Calculated properties

optB88-vdW//rev-vdW-DF2 run on Ru(CH2CHCHCH2)(CO)3* dissociation into Ru(CH2CHCHCH2)(CO)2* and CO* on Ru(0001) (remark: this method puts whole depositions too far uphill) finished: reaction energy with each species adsorbed separately = 0.03 eV
PBEsol on HSE06 geometries run on GaInO4Zn in No. 10, Ga self-interstitial, Ga and Zn ordered in rows, charge +2, spin 1/2, about Cs symmetry, nucleus: Zn with 5 O at 1.93 to 2.14 Å, 4.81 Å from the atom with the most spin, mean of 2 alike (remark: this charge is never the stable one; the isotropic part lacks core polarization) finished: ⁶⁷Zn isotropic hyperfine interaction A_iso = 12.7 MHz, Zn-67 anisotropic HFCC A_dip (A∥ = A_iso + 2A_dip) = 0.25 MHz